Simulation summary

Calculations on the Si (110) (Fd-3m)/ZnS (110) (F-43m) interface with r²SCAN+rVV10 with HSE06 band edges yield a barrier height for holes going from Si to ZnS of 1.69 eV. Measurements on the interface of Si with ZnS find a valence band offset of 0.7 eV (in size, (111) face).
With r²SCAN+rVV10, we obtain for the AlInAs2 (112) (P-4m2) [zincblende (110)]/AgInS2 (110) (I-42d) interface, coincidence cell 3 (remark: not checked against measurements) a barrier height for holes going from AlInAs2 to AgInS2 of 0.54 eV and a barrier height for electrons going from AgInS2 to AlInAs2 of 0.88 eV.
With r²SCAN+rVV10 with HSE06 band edges, we obtain for F-43m ZnTe(100) on I-42d CuInTe2(001), fit 2 (remark: not checked against measurements) a barrier height for holes going from ZnTe to CuInTe2 of -0.45 eV and a barrier height for electrons going from CuInTe2 to ZnTe of 0.75 eV.
Calculations on the CaSnO3 (0001) (R-3)/SrGa4O7 (100) (C2/c) interface with r²SCAN+rVV10 with HSE06 band edges yield a barrier height for holes going from CaSnO3 to SrGa4O7 of -0.63 eV and a barrier height for electrons going from SrGa4O7 to CaSnO3 of -0.20 eV.
With r²SCAN+rVV10 with HSE06 band edges, we obtain for the CaSb2O6 (11-20) (P-31m)/Ca2Sn (100) (Pnma) interface a barrier height for holes going from CaSb2O6 to Ca2Sn of -3.76 eV and a barrier height for electrons going from Ca2Sn to CaSb2O6 of 0.67 eV.
Calculations on the InGaO3 (0001) (P63/mmc)/Li2Se (110) (Fm-3m) interface with r²SCAN+rVV10 with HSE06 band edges yield a barrier height for holes going from InGaO3 to Li2Se of -2.72 eV and a barrier height for electrons going from Li2Se to InGaO3 of -3.10 eV.
With r²SCAN+rVV10 with HSE06 band edges, we obtain for the Mg4Nb2O9 (0001) (P-3c1)/LiNbO2 (0001) (P63/mmc) interface a barrier height for holes going from Mg4Nb2O9 to LiNbO2 of -3.02 eV and a barrier height for electrons going from LiNbO2 to Mg4Nb2O9 of -0.13 eV.
Calculations on the ZnSnP2 (100) (I-42d)/GaAs (100) (F-43m) interface, coincidence cell 2 with r²SCAN+rVV10 with HSE06 band edges (remark: not checked against measurements) yield a barrier height for holes going from ZnSnP2 to GaAs of -0.35 eV and a barrier height for electrons going from GaAs to ZnSnP2 of 0.06 eV. Experimentally, the interface of GaAs with ZnSnP2 has a valence band offset of 0.13 eV (in size, staggered gaps) and a conduction band offset of 0.03 eV (in size, staggered gaps).
Calculations on the ZnS (100) (F-43m)/Sr2TiO4 (001) (I4/mmm) interface with r²SCAN+rVV10 with HSE06 band edges yield a barrier height for holes going from ZnS to Sr2TiO4 of 1.14 eV and a barrier height for electrons going from Sr2TiO4 to ZnS of 1.01 eV.
Calculations on the Ca2ZnN2 (001) (I4/mmm)/MgGeP2 (001) (I-42d) interface with r²SCAN+rVV10 with HSE06 band edges yield a barrier height for holes going from Ca2ZnN2 to MgGeP2 of -0.25 eV and a barrier height for electrons going from MgGeP2 to Ca2ZnN2 of -0.73 eV.
Calculations on P63/mmc LaSeF(10-10) on Fd-3m Si(110) with r²SCAN+rVV10 with HSE06 band edges yield a barrier height for holes going from LaSeF to Si of -1.28 eV and a barrier height for electrons going from Si to LaSeF of 0.05 eV.
With r²SCAN+rVV10 with HSE06 band edges, we obtain for the CdS (10-10) (P63mc)/PbSe (100) (Fm-3m) interface a barrier height for holes going from CdS to PbSe of -1.57 eV.
With HSE06, we obtain for the InP (110) (F-43m)/AlSb (110) (F-43m) interface a barrier height for holes going from InP to AlSb of -0.78 eV.
With r²SCAN+rVV10 with HSE06 band edges, we obtain for Fm-3m NaF(100) on F-43m HoAuSn(110) (remark: 4f levels left out) a barrier height for holes going from NaF to HoAuSn of -6.98 eV and a barrier height for electrons going from HoAuSn to NaF of 1.82 eV.
With r²SCAN+rVV10 with HSE06 band edges, we obtain for the Si (111) (Fd-3m)/SrY2O4 (001) (Pnma) interface a barrier height for holes going from Si to SrY2O4 of 2.50 eV and a barrier height for electrons going from SrY2O4 to Si of -1.68 eV.
Calculations on the Cu2MgSiS4 (110) (Pmn21)/RuSb2 (010) (Pnnm) interface with r²SCAN+rVV10 with HSE06 band edges yield a barrier height for holes going from Cu2MgSiS4 to RuSb2 of -0.73 eV and a barrier height for electrons going from RuSb2 to Cu2MgSiS4 of 1.85 eV.